At the r2SCAN+U+rVV10 level, monoclinic Co2(CO3)Cl2 [P2_1/m, No. 11] shows a net magnetization of 0.00 Bohr magnetons per atom.

According to r2SCAN+rVV10, triclinic C28H26FeN4O18 [P-1, No. 2] has a net magnetization of 0.05 Bohr magnetons per atom.

According to r2SCAN+U, monoclinic BaMgCrF7 [P2_1/c, No. 14] has a net magnetization of 0.30 Bohr magnetons per atom.

According to r2SCAN, hexagonal Ca(BF4)3 [P6_3/m, No. 176] has a net magnetization of 0.06 Bohr magnetons per atom.